SrCaS4 [C2/m] was studied in MACE-MPA-0 (machine-learned potential) (remark: without LO-TO splitting), where its highest phonon wavenumber at q = 0 (without LO–TO splitting) equals 454 cm-1.
VSn3SSe7 [P3m1, #156] was studied in rVV10 (remark: without LO-TO splitting), where its highest phonon wavenumber at q = 0 (without LO–TO splitting) equals 292 cm-1.
BaBiCuS3 [Cmcm, #63] was studied in MACE-MPA-0 (machine-learned potential) (remark: without LO-TO splitting), where its highest phonon wavenumber at q = 0 (without LO–TO splitting) equals 291 cm-1.
Mg3CdPbSeTe4 [Cm, #8] was studied in MACE-MPA-0 (machine-learned potential) (remark: without LO-TO splitting), where its highest phonon wavenumber at q = 0 (without LO–TO splitting) equals 249 cm-1.
CsMg2Cd2As3 [Pmmm] was studied in GGA-PBEsol (remark: without LO-TO splitting), where its highest phonon wavenumber at q = 0 (without LO–TO splitting) equals 265 cm-1.
MnAg10 [C2/m, #12] was studied in PET-OMat-S (machine-learned potential) (remark: without LO-TO splitting), where its highest phonon wavenumber at q = 0 (without LO–TO splitting) equals 158 cm-1.
Within GGA-PBEsol, Ca3Al3Sn2NbO14 [P321, #150] (remark: without LO-TO splitting) is found to have a highest phonon wavenumber at q = 0 (without LO–TO splitting) of 794 cm-1.
Within PET-MAD-S 1.6+D3(BJ) (machine-learned potential), W2TiS5Te [Cm] (remark: without LO-TO splitting) is found to have a highest phonon wavenumber at q = 0 (without LO–TO splitting) of 409 cm-1.
Ba2Zn2AsSbF2 [P4mm, #99] was studied in PET-MAD-S 1.6 (machine-learned potential) (remark: without LO-TO splitting), where its highest phonon wavenumber at q = 0 (without LO–TO splitting) equals 254 cm-1.
Sc3CoAg2 [Cmmm, #65] was studied in DFT-LDA (remark: without LO-TO splitting), where its highest phonon wavenumber at q = 0 (without LO–TO splitting) equals 265 cm-1.
Hg3ZnS2Se2 [P3m1, #156] was studied in Stillinger-Weber (force field) (remark: without LO-TO splitting), where its highest phonon wavenumber at q = 0 (without LO–TO splitting) equals 412 cm-1.
Within GGA-PBEsol, ScIrCo2 [P4/mmm, #123] (remark: without LO-TO splitting) is found to have a highest phonon wavenumber at q = 0 (without LO–TO splitting) of 298 cm-1.
Al4Si3GeO14 [R-3m, #166] was studied in rigid-ion Morse (force field) (remark: without LO-TO splitting), where its highest phonon wavenumber at q = 0 (without LO–TO splitting) equals 1143 cm-1.
Within PET-MAD-S 1.6 (machine-learned potential), Ba2Mg5Si3 [P4mm, #99] (remark: without LO-TO splitting) is found to have a highest phonon wavenumber at q = 0 (without LO–TO splitting) of 337 cm-1.
Pb2CaB6O12 [R-3, #148] was studied in MACE-MPA-0 (machine-learned potential) (remark: without LO-TO splitting), where its highest phonon wavenumber at q = 0 (without LO–TO splitting) equals 1431 cm-1.
Cs2GaH4F [P4/mmm] was studied in SevenNet-0 (machine-learned potential) (remark: without LO-TO splitting), where its highest phonon wavenumber at q = 0 (without LO–TO splitting) equals 1536 cm-1.
Within PET-OMat-S (machine-learned potential), AgAlSTe [I212121, #24] (remark: without LO-TO splitting) is found to have a highest phonon wavenumber at q = 0 (without LO–TO splitting) of 395 cm-1.
Within MACE-MPA-0 (machine-learned potential), SiGe3C [Imm2] (remark: without LO-TO splitting) is found to have a highest phonon wavenumber at q = 0 (without LO–TO splitting) of 480 cm-1.
Cr3GaC2 [P63/mmc, #194] was studied in GGA-PBEsol (remark: without LO-TO splitting), where its highest phonon wavenumber at q = 0 (without LO–TO splitting) equals 685 cm-1.
Within PET-MAD-S 1.6 (machine-learned potential), Mg3AlSn4 [Pmmm, #47] (remark: without LO-TO splitting) is found to have a highest phonon wavenumber at q = 0 (without LO–TO splitting) of 208 cm-1.
Within GGA-PBEsol, CaSeF [C2/m] (remark: without LO-TO splitting) is found to have a highest phonon wavenumber at q = 0 (without LO–TO splitting) of 345 cm-1.
Within PET-MAD-S 1.6+D3(BJ) (machine-learned potential), BaScLiTe3 [P21/m, #11] (remark: without LO-TO splitting) is found to have a highest phonon wavenumber at q = 0 (without LO–TO splitting) of 365 cm-1.
Zr4Si2CN [P-3m1, #164] was studied in GGA-PBEsol (remark: without LO-TO splitting), where its highest phonon wavenumber at q = 0 (without LO–TO splitting) equals 576 cm-1.
Within rev-vdW-DF2, AuPS2 [Pm, #6] (remark: without LO-TO splitting) is found to have a highest phonon wavenumber at q = 0 (without LO–TO splitting) of 562 cm-1.